r2SCAN+rVV10 predicts that a (111)-oriented Sr4As2Te surface (Fd-3m) (half a layer of As termination above Te) has a tensile surface stress averaged over directions of -0.1 N/m.
r²SCAN gives the (101) facet of FeN2 (iron dinitride) (Pnnm) (N termination above Fe) a tensile surface stress averaged over directions of -1.4 N/m.
r²SCAN gives a (110)-oriented Zr2Pd2Au surface (Cmcm) (Pd termination above Zr) a tensile surface stress averaged over directions of 1.7 N/m.
r²SCAN predicts that a (100)-oriented Sc6Ni5 surface (Immm) (Sc6Ni5 termination above Sc6Ni5) has a tensile surface stress averaged over directions of 1.6 N/m.
r²SCAN gives a (010)-oriented Sr2Cu3 surface (Cmcm) (Sr termination above Cu) a tensile surface stress averaged over directions of 0.6 N/m.
r²SCAN gives a (110)-oriented LaAuZn3 surface (Cmcm) (Au termination above La) a tensile surface stress averaged over directions of 0.3 N/m.
r²SCAN gives the (10-10) surface of PrPdPb (P-62m) (ending in Pr over Pd) a tensile surface stress averaged over directions of 1.1 N/m.
r²SCAN gives a (010)-oriented BaPtGa2 surface (Cmcm) (Ba termination above 2 Ga) a tensile surface stress averaged over directions of 0.6 N/m.
r²SCAN predicts that a (100)-oriented Mg4ZrAg surface (P4/mmm) (half a layer of Mg2Ag termination above Mg2Zr) has a tensile surface stress averaged over directions of 1.1 N/m.
r²SCAN gives a (11-20)-oriented La3FeSiS7 surface (P63) (La termination above La and S) a tensile surface stress averaged over directions of 0.4 N/m.
r2SCAN+rVV10 gives a (001)-oriented RbGdTe4 surface (P4/nbm) (half a layer of Rb termination above 2 Te) (remark: The ionisation energy lies outside the usual range, so it may be wrong) a tensile surface stress averaged over directions of -0.1 N/m.
r²SCAN predicts that a (0001)-oriented Cr3N2 surface (R-3c) (N termination above 3 Cr) has a tensile surface stress averaged over directions of -1.0 N/m.
r²SCAN gives a (110)-oriented FeSb2O6 surface (P42/mnm) (3 O termination above Fe2Sb4O6) a tensile surface stress averaged over directions of 1.2 N/m.
r²SCAN gives a (100)-oriented orthorhombic palladium monosilicide surface (Si termination above 2 Pd) a tensile surface stress averaged over directions of 2.2 N/m.
r²SCAN gives a (010)-oriented Ca3Zn3Al surface (Cmcm) (2 Ca termination above Zn) a tensile surface stress averaged over directions of 0.6 N/m.
r²SCAN gives a (10-10)-oriented Ti6SiAs2 surface (P-62m) (Ti termination above As) a tensile surface stress averaged over directions of 0.7 N/m.
r2SCAN+rVV10 predicts that a (011)-oriented LaYTe3 surface (Cmcm) (Te termination above Te and Te) has a tensile surface stress averaged over directions of 1.5 N/m.
r²SCAN predicts that a (100)-oriented cubic perovskite SrNbO3 surface (Pm-3m) (half a layer of SrO termination above NbO2) has a tensile surface stress averaged over directions of 0.9 N/m.
r²SCAN gives the (110) surface of Cs (Im-3m) (ending in Cs over Cs) a tensile surface stress averaged over directions of 0.0 N/m.
r²SCAN predicts that a (001)-oriented Nb2AuSn surface (I4/mmm) (half a layer of AuSn termination above 2 Nb) has a tensile surface stress averaged over directions of 2.2 N/m.
r²SCAN predicts that a (10-11)-oriented AlB2-type BaGa2 surface (Ga termination above Ba) has a tensile surface stress averaged over directions of 0.3 N/m.
r²SCAN gives a (100)-oriented SmAgAs2 surface (P4/nmm) (SmAgAs2 termination above SmAgAs2) a tensile surface stress averaged over directions of 0.5 N/m.
r²SCAN predicts that the (011) surface of LiLa2HO3 (Immm) (ending in half a plane of LiH over O) has a tensile surface stress averaged over directions of -0.2 N/m.
r²SCAN predicts that the (101) surface of V2Pd3 (I4/mmm) (ending in half a plane of Pd over Pd and V) has a tensile surface stress averaged over directions of 1.2 N/m.
r²SCAN predicts that a (210)-oriented orthorhombic BaCu2S2 surface (Cu termination above Cu and Ba) has a tensile surface stress averaged over directions of 0.1 N/m.
r²SCAN predicts that the (001) surface of Cu3Al (Pmmn) (ending in CuAl over 2 Cu) has a tensile surface stress averaged over directions of 1.1 N/m.
r²SCAN gives the (10-11) facet of ScAl3 (scandium trialuminide) (R-3m) (half a layer of ScAl termination above Sc) a tensile surface stress averaged over directions of 1.5 N/m.
r²SCAN predicts that a (210)-oriented NbRhGe surface (Pnma) (Ge termination above Nb) has a tensile surface stress averaged over directions of 2.5 N/m.
r2SCAN+rVV10 gives a (10-11)-oriented RbTbSe2 surface (R-3m) (half a layer of Rb termination above Se) (remark: 4f levels left out) a tensile surface stress averaged over directions of 0.4 N/m.
r²SCAN gives a (100)-oriented Ba3Au2In4 surface (C2/m) (half a layer of In termination above Ba) a tensile surface stress averaged over directions of 0.0 N/m.
r²SCAN gives a (011)-oriented Mg6In5Sn surface (Immm) (half a layer of Sn termination above Mg) a tensile surface stress averaged over directions of 0.5 N/m.
r²SCAN gives a (130)-oriented Mo3CoB3 surface (Cmcm) (2 B termination above Mo2B) a tensile surface stress averaged over directions of 3.8 N/m.